Calculated properties

formula; space group; case; theory; remark; result; lab value
WN; P63/mmc; under 8 GPa; SevenNet-0 (machine-learned potential); -; enthalpy relative to the WC type structure -57.09 meV/atom; -
GaCuO2; R3m; -; MACE-MPA-0 (machine-learned potential); -; lowest optical phonon at the zone centre (negative if imaginary) 84.36 cm⁻¹; -
ZrSSe; -; sheet; PBEsol; -; lowest optical phonon at the zone centre (negative if imaginary) 116.3 cm⁻¹; -
Al4TeSe2S; P3m1; -; PBE+D3(BJ); -; bulk modulus 30 GPa; -
MoVP2I2; P-6m2; at 1 GPa; LDA; doubtful; net moment 0.28 μB per atom; -
W2NbTaS8; Pm; -; r²SCAN; -; density of states within about 0.4 eV of the Fermi level 0.499 states/eV per atom; -
Mg4As2Se; P4/mmm; -; LDA; -; "lattice constant a 5.380 Å; lattice constant c 5.292 Å; density 3.534 g/cm³; mean distance to the nearest neighbour 2.652 Å"; -
NbTaTiSi6; P2; -; SevenNet-l3i5 (machine-learned potential); -; lowest optical phonon at the zone centre (negative if imaginary) 106.5 cm⁻¹; -
Ge7Si3; R3m; +1.5% biaxial strain parallel to (0001); PET-MAD-S 1.6 (machine-learned potential); -; "energy relative to the unstrained cell 4.707 meV/atom; mean in-plane stress, positive in tension 2.252 GPa"; -
Sn2AlPtLa2; Imm2; +0.8% biaxial strain parallel to (001); SevenNet-l3i5 (machine-learned potential); -; "energy relative to the unstrained cell 0.758 meV/atom; mean in-plane stress, positive in tension 0.551 GPa"; -
Fe2Pd5Cu3B2; F-43m; -; PBE; -; lattice constant a 10.64 Å; -
InBi8LiTe14; P2/m; -; PBE+D3(BJ); -; computed band gap 0.00 eV; -
TaHfS2Te2; -; free-standing 2D crystal, strained -0.5% along both in-plane axes; PET-OMat-S (machine-learned potential); -; "energy relative to the unstrained cell 0.435 meV/atom; mean in-plane stress, positive in tension -0.371 N/m"; -
Ga4TeSe2S; R3m; -2.25% uniaxial strain along [11-20], other dimensions held; PBE+D3(BJ); doubtful: the gap is so narrow that the bands may be inverted; mean electron mass 0.12 electron masses; -
HfTe2; P-3m1; -; PBE+D3(BJ); -; "density 8.405 g/cm³; mean distance to the nearest neighbour 2.870 Å; lattice constant a 3.884 Å; lattice constant c 6.560 Å; mean distance from the Hf site to its 6 nearest neighbours 2.870 Å"; a = 3.951, c = 6.659 Å (CdI2 type)
Sb2SeTe2; -; sheet, +3% biaxial strain in its plane; LDA; doubtful; electron affinity 5.29 eV; -